Calculated properties

DFT (r2SCAN) run on Co₂Ni₃Al₃ [P4/mmm, tetragonal] finished: lowest optical phonon at the zone centre (negative if imaginary) = 120.7 cm⁻¹